Q: What does r2SCAN+rVV10 give for a surface Mo atom (bonded to 10 Mo, and to Al of the adsorbate; level with the adsorbate-free surface's top heavy atom) beside reacted AlMe2Cl (split into C2H6Al (on Mo) and Cl (on Mo)) on pristine Mo(110) (coverage 0.89 per nm²) (remark: other products may be lower)?
A: The shortest bond length Mo-Mo is 2.65 Å, the longest bond length Mo-Mo is 3.21 Å and the bond length Mo-Al (to the adsorbate) is 2.68 Å.